First-principles data

MoCuAl2 in Cmmm, neutral aluminum vacancy defect, simulation box of 32 atoms | PBEsol | density of states within about 0.4 eV of the Fermi energy 0.444 states/eV per atom
ordered Ge3.5Si1.5C2 in Cm, neutral germanium antisite on the silicon site (next to 3 Ge and 1 Si), simulation box of 42 atoms | GFN1-xTB (tight binding) | density of states within about 0.4 eV of the Fermi energy 0.129 states/eV per atom